{"compound": "2H-vanadium(IV) telluride", "space_group": "P63/mmc", "method": "vdW-DF2", "density of states within about 0.2 eV of the Fermi level [states/eV per atom]": 0.332, "spin polarisation near the Fermi level [%]": 56.54, "largest spin moment on one atom [μB]": 1.120}